Computed values

An O atom (bonded to 2 In and 1 Ga at 1.95 to 2.27 Å) in a-InGaZnO (In:Ga:Zn = 2:2:1) (melt-quench model no. 7, without defects) was studied in HSE06 on r2SCAN geometries (remark: such values missed their lab check; a learned potential made the glass), where its quadrupole coupling C_Q of ¹⁷O equals 3.53 MHz.

Interstitial Mg in In3AlAs4 [P-43m] (an ordered alloy, with the pure elements as reservoirs) was studied in rev-vdW-DF2 with HSE06 band edges (remark: a lower state may be missing; not checked against measurements), where its formation energy with Fermi level in mid gap equals 0.09 eV and its most stable charge with Fermi level in mid gap equals 2 e.

the gas-phase reaction Co(C2Me2)(CO)2(NO) → Co(CO)2(NO) + butyne (C2Me2: 2-butyne, butyne: 2-butyne) was studied in a collision-limit estimate on PBE0-D3(BJ) (remark: not checked against measurements; the functionals disagree widely), where its log10 of an upper bound on the high-pressure rate constant in s⁻¹ (200 °C) equals 8.5, its log10 of an upper bound on the high-pressure rate constant in s⁻¹ (300 °C) equals 10.2 and its log10 of an upper bound on the high-pressure rate constant in s⁻¹ (400 °C) equals 11.4.

the reaction IrF6* + Zn* → IrF5* + ZnF* on Ir(111) was studied in optB88-vdW//rev-vdW-DF2 (remark: this method puts whole depositions too far uphill), where its reaction energy (each species adsorbed separately) equals -1.41 eV.

the fourth transition state in the aqueous cleavage of the Si-N bond of SiF3-NHSiH3 (a cluster model of silicon nitride) by H3PO4 with H3O⁺ (3 further explicit waters, etchant at 1 mol/L, its parts already together, associative path; at this point: Si-N breaks and H transfer) was studied in ωB97M-V/SMD//B3LYP-D4, where its Si-N Wiberg bond order (bond to the leaving group) equals 0.03, its intrinsic atomic orbital charge on the central Si equals 2.02 e and its intrinsic atomic orbital charge on the leaving N equals -1.02 e.

The reaction Si2H6(g) → Si2H5* + H* (dissociative adsorption) at the two atoms of one dimer (bare Si and bare Si) on otherwise H-saturated Si(001)(2×1) (2.36 nm² supercell) was studied in transition-state theory on HSE06-D3(BJ)//r2SCAN+rVV10 with a ωB97M-V cluster correction (remark: r2SCAN+rVV10 missed its lab check on barriers), where its log10 of the rate constant of crossing the barrier in s⁻¹ (from the adsorbed state, 800 °C) equals 11.0 and its log10 of the rate constant of crossing the barrier in s⁻¹ (from the adsorbed state, 1000 °C) equals 11.2.

An In atom (neighbours O at 2.11, 2.12, 2.15, 2.22, 2.24 and 2.42 Å; nearest metal Zn at 2.93 Å; 4.68 Å from the defect) at an O vacancy (charge +1; the missing O was bonded to 1 Ga and 3 Zn; nearest metals Ga at 1.9 Å, Zn at 2.1 Å, Zn at 2.8 Å, Zn at 3.1 Å and Ga at 3.3 Å) in amorphous InGaZnO4 (cooled at 3 K/ps) was studied in LAK on r2SCAN geometries (remark: a learned potential made the glass; it may ionize in a larger cell; this form is never the stable one in HSE06), where its net s spin on the atom (in its PAW sphere) equals 0.002 electrons, its net p spin on the atom (in its PAW sphere) equals 0.001 electrons and its net d spin on the atom (in its PAW sphere) equals 0.000 electrons.

the surface reaction HF* + O* → OH* + F* on the Rh(211) surface was studied in optB88-vdW//rev-vdW-DF2 (remark: not checked against measurements), where its reaction energy (each species adsorbed separately) equals -0.79 eV.

Within LC-ωPBE-D3(BJ)/SMD//B3LYP-D4, the cleavage of the Ge–H bond in the germanium cluster model GeH(GeH3)2–H by HF in aqueous solution (1 further explicit water, etchant at 1 mol/L, direct path with no adduct) (remark: this method missed its lab check; ωB97M-V's barriers for Ge and SiGe are far above those from measured etch rates) is found to have a Gibbs energy barrier at 25 °C (largest rise from the reactants or any minimum reached first) of 167.2 kJ/mol and a log10 of the Eyring rate per bond in s⁻¹ (25 °C, 1 mol/L of etchant) of -16.5.

Within optB88-vdW//r2SCAN+rVV10, MoOCl4 adsorbed on chlorinated (-111) face of monoclinic-phase HfO2 with 2.3 singly coordinated and 6.9 bridging Cl ligands per nm² (surface cell area 1.31 nm²) (remark: not checked against measurements; includes the strain of a crowded layer) is found to have a molecular adsorption energy (negative if bound) of -0.71 eV.

Within rev-vdW-DF2//r2SCAN+rVV10, the removal of one surface atom as AlCl3(g) on HCl/a-Al2O3 (coverage 14.4 nm⁻², clean starting surface) (1.11 nm² supercell) (remark: not checked against measurements; a rebuilt layer, which a real surface needn't reach; an upper bound; one patch of a glass that a learned potential made) is found to have a removal energy (at the easiest site found, with any ligands taken from the surface) of 1.53 eV.

The point defect Ge_Zr in m-zirconium oxide (spin-polarized, total moment 0 μB at charge state 0 and 1 μB at charge state -1) was studied in DD-r2SCAN (remark: one charge is never the lowest (negative U); such values missed their lab check), where its vertical photoionization energy (electron release from charge -1) equals 3.70 eV.

Within r2SCAN+rVV10, one CO2 molecule in hydrogenated a-SiC containing 42 atom % H (Si40C44H60 supercell) (guest at the saddle point, in the migration bottleneck of one glass model, centred 1.45 Å from the nearest atom before gas insertion, tightest contact O to H 2.07 Å) (remark: the glass is a bond-switching model; for the intact gas, which may also react with the glass; the barrier is only a lower bound for its path) is found to have a Bader charge of the molecule of -0.09 e, a longest bond length in the molecule of 1.169 Å, a largest displacement of an atom of the glass of 1.73 Å and a strain energy of the glass of 0.88 eV.

Within DD-PBE0, N_O in amorphous In-Ga oxide (In:Ga = 1:5) (O site, d(O–Ga) = 1.89, 1.93, 2.06, 2.28 Å in the pristine structure) (remark: a learned potential made the glass; not checked against measurements, and a related check on crystals missed; a single hole may be bound too weakly; one site in one model) is found to have a transition level below conduction band (0/-1) of 1.83 eV and a transition level above valence band (0/-1) of 2.51 eV.

Within r2SCAN+rVV10, one K atom on freestanding single-layer h-BN with an isolated B monovacancy (remark: not checked against measurements) is found to have a barrier to pass through the sheet from where it lands of 5.72 eV.

the aqueous reaction H2O + SiF(OH)(SiH3)2 → SiF(OH)2(SiH3) + SiH4 (undissociated molecules at 1 mol/L in pure water, no explicit solvent) was studied in LC-ωPBE-D3(BJ)/SMD//B3LYP-D4 (remark: checked against only a few measurements), where its Gibbs energy of reaction at 25 °C equals -115.6 kJ/mol.

the gas-phase dissociative ionization e⁻ + Ru(allyl)Cl(CO)2 → Ru(allyl)(CO)2 + Cl⁺ + 2 e⁻ was studied in r2SCAN-D4//ωB97X-D3(BJ) (remark: not checked against measurements), where its thermochemical threshold energy at 0 K equals 16.23 eV.

Within PBEsol + Boltzmann transport with a constant mean free path, orthorhombic platinum digermanide (PtGe2) [Pnnm, #58] (r²SCAN geometry, c < a < b setting) (remark: the same calculation in r2SCAN missed its lab check) is found to have an ordinary weak-field Hall coefficient at 295 K (negative if electron-like) (field along a) of 8.34 ×10⁻¹⁰ m³/C, an ordinary weak-field Hall coefficient at 295 K (negative if electron-like) (field along b) of 3.72 ×10⁻¹⁰ m³/C, an ordinary weak-field Hall coefficient at 295 K (negative if electron-like) (field along c) of 4.60 ×10⁻¹⁰ m³/C and an ordinary weak-field Hall coefficient at 295 K (negative if electron-like) (averaged over directions) of 5.55 ×10⁻¹⁰ m³/C.

Si on Ge's site in α-GeSe [Pnma] (with the pure elements as reservoirs) was studied in r2SCAN+rVV10 with HSE06 band edges (remark: not checked against measurements), where its formation energy with Fermi level in mid gap equals 0.47 eV and its most stable charge with Fermi level in mid gap equals 0.00 e.

Within HSE06-D3(BJ)//r2SCAN+rVV10, the etch step (*Si)SiF3 + *Ge-F → *Si + *Ge + SiF4(g) (SiF4 leaving, with a neighbour's F; once the site has reacted with 2 F2) on Si0.5Ge0.5(100)-(2×1), with one F on each dimer atom (at a site where one Si atom starts bonded to F at 1.56, F at 1.59, F at 1.60, Si at 2.34 Å, 1.22 nm² cell) (remark: r2SCAN+rVV10 missed its lab check on desorption; one random arrangement of the alloy) is found to have a reaction energy (to the separated products) of 0.08 eV and a desorption energy of the gaseous product of 0.36 eV.

Within transition-state theory on r2SCAN+rVV10, bis(ethylcyclopentadienyl)ruthenium adsorbed on a full inhibitor layer of butanal (bound by butanal → C4H7O* + ½ H2; 6.1 per nm²) on clean Co(0001) (A = 1.47 nm², P = 10 Pa) (remark: not checked against measurements; with estimated vibrations) is found to have a log10 of the equilibrium fractional coverage by the intact molecule, ignoring reactions (250 °C) of -10.3.

Within HSE06 hybrid DFT, anion-substituted WZ Al0.67Sc0.33N ([P] = 8.33% of anions) (zero stress, one Al32Sc16P4N44 special quasirandom structure (SQS)) (remark: this method missed its lab check) is found to have a calculated band gap (counting any defect levels) of 2.91 eV.

the gas-phase dissociation GaCl2(OSiMe3)⁺ → GaCl2 + OSiMe3⁺ (rearranged) was studied in ωB97M-V//ωB97X-D3(BJ) (remark: not checked against measurements), where its dissociation energy at 0 K equals 1.05 eV.

[La(C4H4O6)(H2O)7]⁺(aq) (capped square antiprismatic, singlet, ligand bound by 2 carboxyl O, protonated at alcohol O ×2; ligand, in any protonation state: L-tartrate) was studied in ωB97M-V/SMD//B3LYP-D4 with no outer waters, where its lowest Wiberg bond order from La to the ligand's carboxyl O equals 0.28, its highest Wiberg bond order from La to the ligand's carboxyl O equals 0.33, its lowest Wiberg bond order from La to water equals 0.22 and its highest Wiberg bond order from La to water equals 0.25.

A neutral C atom on Si's site in H-terminated Si(001)-(2×1) (2.36 nm² supercell) was studied in r2SCAN+rVV10 (remark: this method missed its lab check), where its segregation energy from the ninth atomic layer to the sixth atomic layer (negative if favourable) equals -0.03 eV.

gaseous HfF(OH)3 (name: fluorotrihydroxohafnium) was studied in PBE0-D3(BJ)//ωB97X-D3(BJ) (remark: not checked against measurements), where its vertical ionization energy equals 11.03 eV and its adiabatic ionization energy equals 10.70 eV.

Within ωB97M-V/SMD//B3LYP-D4, the intermediate in the aqueous cleavage of the Ge-Ge bond of Ge(GeH3)(OH)2-GeH3 (a cluster model of germanium) by NH3 (3 further explicit waters, etchant at 1 mol/L, direct path with no adduct; at this point: with the bond broken and a new group on the center) is found to have an intrinsic atomic orbital charge on the central Ge of 1.30 e, an intrinsic atomic orbital charge on the leaving Ge of -0.38 e and a Ge-N Wiberg bond order (new bond) of 0.60.

Within DD-RSH-CAM, the point defect Si_i in bixbyite indium sesquioxide (remark: this charge state isn't settled) is found to have a distance from the Si atom to its nearest neighbour, O (charge +4) of 1.60 Å.

the gas-phase reaction Al(Me-amd)I2 → Al(Me-amd)I + I (Me-amd: N,N'-dimethylacetamidinate) was studied in ωB97M-V//PBE0-D3(BJ) (remark: not checked against measurements), where its reaction enthalpy at 298 K equals 361.4 kJ/mol.

Within r2SCAN meta-GGA, In migration by the vacancy mechanism in WSi2 [I4/mmm] (on Si's site, paired with a vacancy of Si) (remark: not checked against measurements; may not be converged with the cell's size) is found to have a solute-vacancy binding energy (positive if they attract) of 0.19 eV.

the gas-phase dissociative ionization e⁻ + AlCl(NHMe) → Al(NHMe) + Cl⁺ + 2 e⁻ was studied in r2SCAN-D4//ωB97X-D3(BJ) (remark: not checked against measurements), where its thermochemical threshold energy at 0 K equals 16.69 eV.

Within LAK on r2SCAN+rVV10 geometries, 2H-MoTe2:Nb (P63/mmc, [Nb] = 4.1×10²⁰ cm⁻³, 3.12% of Mo sites) (layered bulk, periodic dopants (q = 0), undoped r2SCAN+rVV10 cell, w/o SOC) (remark: the same calculation in HSE06 missed its lab check) is found to have a calculated change in the band gap (undoped host with as many holes in jellium) of 0.000 eV.